Calculated properties

[r²SCAN] monoclinic ZrO2 (space group No. 14), C_O–Ca_Zr center, defect charge -2, O site with CN = 3, host d(O–Zr) = 2.05–2.16 Å (remark: such values missed their lab check, which had only other elements): initial-state Zr 3d core-level binding-energy shift relative to the perfect crystal (single atom 2.3 Å from the defect center, lower value of the 2 inequivalent sites at that distance) = -0.94 eV, Zr 3d BE(defective) − BE(pristine), initial state only, single atom, higher-valued of 2 kinds of site at 2.3 Å from the defect centre = -0.73 eV, Zr 3d XPS binding energy shift from the pristine host (initial-state approximation, one atom 3.7 Å away from the defect center) = -0.58 eV